DFT results

RuKF6 [#166] by r²SCAN shifted to the HSE06 gap → refractive index for 589 nm light polarised normal to the c axis 1.67, refractive index at 589 nm for light polarized along c 1.69
NaAgRuCl6 [P-31c] by r²SCAN shifted to the HSE06 gap → refractive index in the long-wavelength limit 2.29, ε_∞ 5.24, index of refraction at 589 nm 2.40, Δn(λ → ∞) 0.109, optical anisotropy Δn (589 nm) 0.629, photon energy hν at the 1 per micron onset of direct absorption 1.46 eV
MnCrYbP2 [#119] by r2SCAN meta-GGA → formation energy per atom -0.9 eV per atom
KCuFeP2O8 [#14] by r²SCAN+U → formation energy per atom -2.2 eV per atom